r2SCAN+rVV10 predicts that the (101) face of chalcopyrite AgInSe₂ (top layer Se, then In, Se and In, from the bulk band edges) has a CBM depth below vacuum of 5.28 eV.
r2SCAN with HSE06 band edges predicts that La on Hg's site in Cu2HgSnS4 [I-42m] (in the growth that favours it most) has a formation energy for EF in the middle of the band gap of 1.40 eV.
HSE06 gives the Mg-Ga pair (Mg_Zn–Ga_Zn) in zincite (ZnO) (remark: shallow levels aren't counted) a most favorable charge state for all EF from VBM to CBM of 1 e.
r2SCAN gives the (101̄1) face of C14 Laves phase TbTc₂ (top layer a half layer of Tc, then TbTc) a directionally averaged tensile surface stress of 2.7 N/m.
HSE06 gives the (110) face of MgFeCrO₄ [Imma] (top layer a half layer of Mg, then 2 O, from the bulk band edges) an ionization potential (IP) of 5.95 eV.
HSE06 predicts that the (011) surface of Y2WO6 [P212121] (ending in half a plane of O over half a plane of O and WO, from the bulk band edges) has a CBM depth below vacuum of 3.53 eV.
r2SCAN+rVV10 gives NiMnS₄ [C2/m] a shortest Ni–S distance of 2.27 Å and a shortest Mn–S distance of 2.32 Å.
r2SCAN gives the (110) face of PuSn₃ [Pm3̄m] (top layer a half layer of PuSn, then 2 Sn) a site-projected magnetic moment of the outermost Pu atoms of 5.29 Bohr magnetons.
r2SCAN+rVV10 with HSE06 band edges predicts that As on Se's site in Rb2Pd3Se4 [Fddd] has a full width at half maximum of the emission band at 300 K for electron capture at charge 0 of 0.25 eV.
HSE06 gives the (101̄7) face of GeAs₂Se₄ [R3̄m] (top layer Se, then GeAs₂Se₂, from the bulk band edges) an ionization potential (IP) of 4.95 eV.
r2SCAN gives a neutral Na vacancy in Na2CuGaF7 [C2/c] (site 4e at 0 0.23 0.25, Na-rich) an unrelaxed defect formation energy of 5.11 eV.
r2SCAN predicts that a neutral vacancy on the Si sublattice (V_Si) in NdIr₂Si₂ [I4/mmm] (Si-rich growth conditions) has an unrelaxed defect formation energy of 3.71 eV and a net magnetic moment change without the 4f contribution of 0.0 Bohr magnetons.
r2SCAN predicts that the (112̄0) face of BaSn₅ [P6/mmm] (top layer BaSn₅, then BaSn₅) has a change in distance of the outermost Ba atoms from the slab midplane on relaxation of -0.25 Å.
r2SCAN+rVV10 predicts that the (112) face of ordered Hg₀.₅Cd₀.₅Te [P4̄m2] (top layer HgCdTe₂, then HgCdTe₂) has a change in distance of the outermost Te atoms from the slab midplane on relaxation of 0.24 Å, a change in distance of the outermost Cd atoms from the slab midplane on relaxation of -0.63 Å and a change in distance of the outermost Hg atoms from the slab midplane on relaxation of -0.62 Å.
r2SCAN gives the (111) face of spinel Lu₂CdS₄ (top layer a half layer of Lu, then Cd) a change in distance of the outermost Lu atoms from the slab midplane on relaxation of -0.38 Å.
r2SCAN predicts that the (110) surface of Nb3Si [I-4] (ending in Nb over Nb and Nb) has a change in distance of the outermost Nb atoms from the slab midplane on relaxation of -0.26 Å.